Calculated properties

B3LYP-D4/C-PCM predicts that Ge–Si bond cleavage in Ge(SiH₃)(OH)₂-SiH₃ (a cluster model of SiGe) by OH⁻ in aqueous solution (associative pathway, 4 additional explicit waters, etchant concentration 1 mol/L) (remark: this method missed its lab check; ωB97M-V's barriers for Ge and SiGe are far above those from measured etch rates) has a free-energy increase ΔG at 25 °C between the two states identified by ωB97M-V as setting the barrier of 90.9 kJ mol⁻¹.
B3LYP-D4/C-PCM predicts that the aqueous cleavage of the Ge-Si bond of Ge(OH)2-Si on an edge of a ten-atom cage cut from silicon and capped with H, as on a (100) face, with Si elsewhere (a cluster model of SiGe) by OH⁻ (associative pathway, 3 additional explicit waters, etchant concentration 1 mol/L) (remark: this method missed its lab check; ωB97M-V's barriers for Ge and SiGe are far above those from measured etch rates) has a free-energy increase ΔG at 25 °C between the two states identified by ωB97M-V as setting the barrier of 78.2 kJ mol⁻¹.